{"compound": "Ag2O8Te3", "space_group": "P2_1/c", "system": "Ag vacancy (VAg)", "method": "r²SCAN, against HSE06's band edges", "defect's acceptor level, above the valence-band top [eV]": 0.70, "defect's deepest level, from the nearer band edge [eV]": 0.70}
{"compound": "AgInNaO4Sc", "space_group": "P2_1/m", "method": "DD-RSH-CAM with spin-orbit coupling", "calculated excess of the least direct gap over the band gap by DD-RSH-CAM [eV]": 0.04}
{"compound": "Cl34Gd3La9O", "space_group": "Pm", "method": "r²SCAN+U, at the ground state's structure", "estimated depth of Ce³⁺'s 5d level below the conduction band [eV]": 0.96}
{"compound": "(1 0 0)-oriented LiSbSr surface", "space_group": "Pnma", "method": "r²SCAN+rVV10", "surface energy [J/m²]": 0.83}
{"compound": "P4O6", "space_group": "P21/m", "method": "r²SCAN+rVV10", "net magnetic moment [μB per atom]": 0.00}
{"compound": "Co3Mn2Sb2", "space_group": "R3m", "method": "DFT-r2SCAN", "volume [Å³ per atom]": 14.5}
{"compound": "Ni4O16VW3", "space_group": "P2", "system": "neutral O vacancy (Vac_O), μ_O at the O-rich limit", "method": "DFT-r2SCAN", "formation energy [eV]": 0.55}
{"compound": "Ba2SbBr", "space_group": "R-3m", "method": "DFT-r2SCAN", "net magnetic moment [μB per atom]": 0.00}